{"formula": "(112̄0)-oriented rhombohedral Si₂CGe surface", "sg": "R3m", "case": "7.1-Å-thick slab", "xc": "PBE", "mean distance to the closest neighbouring atom [angstrom]": 2.008, "slab thickness d between the centres of the outermost atoms [angstrom]": 6.535, "minimum nearest-neighbour distance [angstrom]": 1.822}
{"formula": "Fe2CoNi", "sg": "I4/mmm", "case": "(100) surface, 3.6 Å film", "xc": "PBE", "mean distance to the closest neighbouring atom [angstrom]": 2.423, "slab thickness d between the centres of the outermost atoms [angstrom]": 2.034, "minimum nearest-neighbour distance [angstrom]": 2.418}
{"formula": "(100)-oriented tetragonal ZrGeTe surface", "sg": "P4/nmm", "case": "5.8-Å-thick slab", "xc": "PBE", "mean distance to the closest neighbouring atom [angstrom]": 2.853, "slab thickness d between the centres of the outermost atoms [angstrom]": 4.134, "minimum nearest-neighbour distance [angstrom]": 2.712}
{"formula": "monoclinic FeCoP₂S₆", "sg": "C2", "case": "isolated sheet, 2 ML", "xc": "rev-vdW-DF2", "mean distance to the closest neighbouring atom [angstrom]": 2.111, "vertical distance between the top and bottom atoms [angstrom]": 9.523, "mean spacing of neighbouring layers [angstrom]": 6.276}
{"formula": "(110)-oriented cubic PaSO surface", "sg": "F4̄3m", "case": "10.5-Å-thick slab", "xc": "r2SCAN", "mean distance to the closest neighbouring atom [angstrom]": 2.314, "slab thickness d between the centres of the outermost atoms [angstrom]": 9.807, "minimum nearest-neighbour distance [angstrom]": 2.106}
{"formula": "(101̄0)-oriented wurtzite cadmium monosulfide surface", "case": "7.3-Å-thick slab", "xc": "PBE", "mean distance to the closest neighbouring atom [angstrom]": 2.482, "slab thickness d between the centres of the outermost atoms [angstrom]": 5.305, "minimum nearest-neighbour distance [angstrom]": 2.441}
{"formula": "NbAs", "sg": "I41md", "case": "(110) surface, 7.3 Å film", "xc": "PBEsol", "mean distance to the closest neighbouring atom [angstrom]": 2.535, "slab thickness d between the centres of the outermost atoms [angstrom]": 6.347, "minimum nearest-neighbour distance [angstrom]": 2.462}
{"formula": "(112̄0)-oriented trigonal InGa₂AsSb₂ surface", "sg": "P3m1", "case": "4.4-Å-thick slab", "xc": "PBE", "mean distance to the closest neighbouring atom [angstrom]": 2.585, "slab thickness d between the centres of the outermost atoms [angstrom]": 3.173, "minimum nearest-neighbour distance [angstrom]": 2.446}
{"formula": "(100)-oriented monoclinic Hf₃Zr₂TiN₆ surface", "sg": "C2/m", "case": "9.5-Å-thick slab", "xc": "PBEsol", "mean distance to the closest neighbouring atom [angstrom]": 2.141, "slab thickness d between the centres of the outermost atoms [angstrom]": 7.776, "minimum nearest-neighbour distance [angstrom]": 2.045}
{"formula": "(100)-oriented orthorhombic SrCu₂O₃ surface", "sg": "Pmmn", "case": "5.9-Å-thick slab", "xc": "PBEsol", "mean distance to the closest neighbouring atom [angstrom]": 2.003, "slab thickness d between the centres of the outermost atoms [angstrom]": 4.061, "minimum nearest-neighbour distance [angstrom]": 1.863}
{"formula": "(100)-oriented tetragonal Y₂Si₃N₄O₃ surface", "sg": "P4̄2₁m", "case": "3.8-Å-thick slab", "xc": "PBE", "mean distance to the closest neighbouring atom [angstrom]": 1.784, "slab thickness d between the centres of the outermost atoms [angstrom]": 2.272, "minimum nearest-neighbour distance [angstrom]": 1.642}
{"formula": "(110)-oriented tetragonal CsKF₂ surface", "sg": "P4/mmm", "case": "8.8-Å-thick slab", "xc": "PBE", "mean distance to the closest neighbouring atom [angstrom]": 2.778, "slab thickness d between the centres of the outermost atoms [angstrom]": 6.184, "minimum nearest-neighbour distance [angstrom]": 2.624}
{"formula": "(110)-oriented tetragonal Fe₂CoPd surface", "sg": "P4/mmm", "case": "5.7-Å-thick slab", "xc": "PBEsol", "mean distance to the closest neighbouring atom [angstrom]": 2.429, "slab thickness d between the centres of the outermost atoms [angstrom]": 3.868, "minimum nearest-neighbour distance [angstrom]": 2.337}
{"formula": "(001)-oriented δ′-dititanium nitride surface", "case": "11.0-Å-thick slab", "xc": "PBEsol", "mean distance to the closest neighbouring atom [angstrom]": 2.038, "slab thickness d between the centres of the outermost atoms [angstrom]": 9.012, "minimum nearest-neighbour distance [angstrom]": 2.002}
{"formula": "Ga₃Te₂Se", "case": "isolated sheet", "xc": "PBE", "mean distance to the closest neighbouring atom [angstrom]": 2.544, "vertical distance between the top and bottom atoms [angstrom]": 5.324, "unit-cell edge length a [angstrom]": 4.040, "b-axis lattice constant [angstrom]": 23.47, "avg. distance from Te to its 3 NNs [angstrom]": 2.694, "avg. distance from Se to its 3 NNs [angstrom]": 2.532}
{"formula": "(110)-oriented zinc telluride surface", "case": "10.9-Å-thick slab", "xc": "PBE", "mean distance to the closest neighbouring atom [angstrom]": 2.635, "slab thickness d between the centres of the outermost atoms [angstrom]": 9.098, "minimum nearest-neighbour distance [angstrom]": 2.611}
{"formula": "(010)-oriented monoclinic PtPdSi₂ surface", "sg": "P2₁/m", "case": "7.1-Å-thick slab", "xc": "PBE", "mean distance to the closest neighbouring atom [angstrom]": 2.399, "slab thickness d between the centres of the outermost atoms [angstrom]": 5.310, "minimum nearest-neighbour distance [angstrom]": 2.356}
{"formula": "TaWGe2Si2", "sg": "C2/m", "case": "(100) surface, 8.2 Å film", "xc": "PBE", "mean distance to the closest neighbouring atom [angstrom]": 2.613, "slab thickness d between the centres of the outermost atoms [angstrom]": 6.947, "minimum nearest-neighbour distance [angstrom]": 2.533}
{"formula": "(001)-oriented orthorhombic hafnium(IV) oxide surface", "sg": "Pbca", "case": "5.1-Å-thick slab", "xc": "r2SCAN", "mean distance to the closest neighbouring atom [angstrom]": 2.005, "slab thickness d between the centres of the outermost atoms [angstrom]": 4.210, "minimum nearest-neighbour distance [angstrom]": 1.945}
{"formula": "LiMgPdHg", "sg": "F-43m", "case": "(110) surface, 4.6 Å film", "xc": "PBE", "mean distance to the closest neighbouring atom [angstrom]": 2.727, "slab thickness d between the centres of the outermost atoms [angstrom]": 2.847, "minimum nearest-neighbour distance [angstrom]": 2.679}
{"formula": "InCu2Sb", "sg": "P-6m2", "case": "(11-20) surface, 6.3 Å film", "xc": "PBE", "mean distance to the closest neighbouring atom [angstrom]": 2.587, "slab thickness d between the centres of the outermost atoms [angstrom]": 4.421, "minimum nearest-neighbour distance [angstrom]": 2.439}
{"formula": "(110)-oriented D03 Mn₃Ga surface", "case": "4.0-Å-thick slab", "xc": "PBEsol", "remark": "not the ground state; doubtful", "mean distance to the closest neighbouring atom [angstrom]": 2.311, "slab thickness d between the centres of the outermost atoms [angstrom]": 2.847, "minimum nearest-neighbour distance [angstrom]": 2.238}
{"formula": "SbVTe4", "case": "sheet", "xc": "PBEsol", "mean distance to the closest neighbouring atom [angstrom]": 2.725, "vertical distance between the top and bottom atoms [angstrom]": 3.416, "unit-cell edge length a [angstrom]": 3.666, "b-axis lattice constant [angstrom]": 7.243, "avg. distance from Te to its 3 NNs [angstrom]": 2.824}
{"formula": "(112̄0)-oriented trigonal CoNi₂Si₆ surface", "sg": "P3̄m1", "case": "7.5-Å-thick slab", "xc": "PBEsol", "mean distance to the closest neighbouring atom [angstrom]": 2.300, "slab thickness d between the centres of the outermost atoms [angstrom]": 5.750, "minimum nearest-neighbour distance [angstrom]": 2.269}